DFT results

hexagonal Ca2PtGe3 (P6/mmm, #191) / DFT-r2SCAN / ω_p,mid/ω_p,max (principal values) 0.77
rhombohedral Na2Cu2S2Br (R-3m, #166) / r2SCAN+rVV10 / ω_p,mid/ω_p,max (principal values) 1